Formula; Space group; Functional; Remark; Mean electron effective mass [electron masses]
YGaAl₂N₄; Cm; TASK; -; 0.28
Rb2ScCl5; P4/mmm; r2SCAN+D3(BJ)-ATM+SOC; doubtful; 2.58
ordered AlAs₀.₅Sb₀.₅; P4̄m2; DFT-PBEsol; -; 0.13
Sr₃S₂Te; P3̄m1; DFT (r2SCAN); -; 0.40